DFT results

hexagonal NbMoSe₄ (#187), (0001) in-plane biaxial strain of -0.75% / rev-vdW-DF2 / lattice strain Δd/d0 of the (0001) planes: 0.327 %
hexagonal TaNb₆N₇ (#187), (0001) in-plane biaxial strain of +2.4% / PBE / lattice strain Δd/d0 of the (0001) planes: -0.752 %